Computed values

Task: estimate the r²SCAN result for hydrogen interstitial close to the amorphous ZrO2/amorphous Al2O3 interface (on the a-ZrO2 side, 3.3 Å from interface 1, bonds: 1 O at charge +1, 2 Zr at charge -1) (remark: one site in one model; a metastable level in HSE06; the same calculation in HSE06 missed its lab check).
Answer: (0/-1) charge transition level above the VBM of amorphous ZrO2 1.27 eV